Calculations on gaseous Mo(MeCp)(NO) (name: (methylcyclopentadienyl)(nitrosyl)molybdenum) with ωB97M-V//ωB97X-D3(BJ) yield an rms radius of the added electron's orbital at the anion equilibrium geometry of 2.1 angstrom. Calculations on a vacancy of C next to a vacancy of C in 4H-SiC in P63mc (4H polytype, charge +1, spin 1/2, on the hexagonal site of C and the quasi-cubic site of C, about Cs symmetry, nucleus: Si with 4 C at 1.88 to 1.92 Å, 3.09 Å from the atom with the most spin, mean of 2 alike) with r²SCAN on HSE06 geometries yield a N↑ − N↓ in the atom's Voronoi cell of 0.005 electrons.